r2SCAN+U run on HgNi₁₅TiSi₇O₃₂ in Cm finished: volume = 9.7 Å^3/atom